DFT results

NaCu₃SSe [P3m1]
functional: DFT-LDA
computed E_g (direct): 0.898 eV

MgLaNO [P4/mmm]
functional: vdW-DF3-opt1
average volume per atom: 15.2 Å³ per atom

NbPt₂ [Cmcm]
functional: GGA-PBEsol
ν (Hill average): 0.316
longitudinal sound speed in the polycrystalline material: 4.846 km s⁻¹
isotropic aggregate V_S: 2.512 km s⁻¹
Θ_D (elastic): 334.4 K

NiIn4 [Pm-3m]
functional: HSE06 hybrid DFT
computed energy band gap: 0.00 eV

MgCdZnTeSe2 [Pm]
functional: r2SCAN+rVV10
effective mass of electrons: 0.14 m₀

CsRbLi₂Mg₂O₄ [Cm]
functional: PBEsol+D3
remark: doubtful: it includes the strain energy of another functional's geometry
formation energy per atom: -2.13 eV atom⁻¹

Au [Fm-3m], +1.5% uniaxial strain along [001]
functional: GGA-PBEsol
remark: doubtful: the k-mesh, or the interpolation on it, may be too coarse
strain energy per atom: -0.365 meV atom⁻¹
uniaxial normal stress (compression negative): 0.247 GPa

InGa₂Al₂Sb₅ [I4̄m2]
functional: PBEsol0
bulk modulus K: 58 GPa

CdZn₃Te₄ [P4̄m2], ε_biax = -1.6% in the (001) plane
functional: HSE06 hybrid DFT
computed energy band gap: 2.00 eV

CaSn2 [Cmcm]
functional: GGA-PBEsol
wavenumber of the lowest-lying optical phonon at the Brillouin zone centre (negative if imaginary): 42.85 cm⁻¹

GaAlP2 [P3m1], +3% uniaxial strain along [11-20]
functional: MACE-MPA-0 (machine-learned potential)
average volume per atom: 21.2 Å³ per atom

MgHg₃S₂Te₂ [R3m], biaxially strained by +2% in the (0001) plane, cell otherwise fixed
functional: MACE-MPA-0 (machine-learned potential)
wavenumber of the lowest-lying optical phonon at the Brillouin zone centre (negative if imaginary): 21.07 cm⁻¹

InB₃N₄ [Pm]
functional: r2SCAN meta-GGA
average volume per atom: 8.7 Å³ per atom

KNaAg2C4N4 [P2/m], at 6 GPa
functional: r2SCAN meta-GGA
average volume per atom: 14.9 Å³ per atom

Ca₃In₂Ge [Cmmm]
functional: GGA-PBEsol
Voigt–Reuss–Hill shear modulus: 24.32 GPa
E_VRH: 60.92 GPa
Drude plasma energy ħω_p averaged over directions: 3.854 eV
bulk resistivity × MFP, directional mean: 26.56 10⁻¹⁶ Ω m²
ν (Hill average): 0.252
longitudinal sound speed in the polycrystalline material: 4.023 km s⁻¹

Li2GeSe3 [Imm2]
functional: HSE12s+SOC
computed E_g (direct): 1.599 eV
direction-averaged hole mass m_h (harmonic mean): 0.918 m₀